- Ga2 O1 Ti6 (#225), neutral oxygen interstitial (O_i), 36-atom supercell: DFT (PBEsol) calculated gap between filled and empty levels 0.000 eV
- Ag1 Br1 O2 Sr2 (#166), (11-20) surface, 4.0 Å slab: hybrid DFT (HSE06) calculated smallest direct gap 3.237 eV
- Al1 Co1 Ru1 (#216), neutral ruthenium antisite on the aluminum site (Ru_Al), 24-atom supercell: DFT (PBEsol) density of states within about 0.4 eV of the Fermi level 1.015 states/eV per atom, spin polarisation near the Fermi level 0.24 %, net spin moment of the cell 16.33 μB, largest spin moment on one atom 1.618 μB
- Ge1 Pd1 Pt1 (#119), (100) surface, 9.9 Å slab: hybrid DFT (HSE06) work function 4.96 eV
- RhCu4Al5 (P4/m), (110) surface, 13.9 Å film: hybrid DFT (HSE06) (remark: doubtful) density of states within about 0.2 eV of the Fermi level 0.246 states/eV per atom
- Ru2 Ta3 W1 (#74), (001) surface, 13.4 Å slab: hybrid DFT (HSE06) work function 4.88 eV
- Cu1 Sb1 Sr1 (#194), (11-20) surface, 8.9 Å slab: DFT (PBEsol) calculated band gap 0.79 eV
- Hg1 P2 (#33), (100) surface, 14.7 Å slab: GAM electron affinity 3.35 eV
- Bi2 S1 Se2 (#62): hybrid DFT (HSE06) lattice constant a 12.05 Å, lattice constant b 4.076 Å, lattice constant c 11.44 Å, density 7.187 g/cm³, mean distance to the nearest neighbour 2.705 Å, shortest distance between two atoms 2.668 Å
- TiWCr2N2 (P4mm): DFT (r2SCAN) density of states within about 0.2 eV of the Fermi level 0.412 states/eV per atom
- La2PSe (C2/c): PET-OMAD-S (machine-learned potential) volume 27.2 Å³ per atom
- Ag3 P1 S4 (#31), chromium-on-silver substitution (Cr_Ag) (site 1 of 2), on 1 of 12 sublattice sites: r2SCAN+rVV10 (remark: doubtful: it includes the strain energy of another functional's geometry) substitution energy -0.07 eV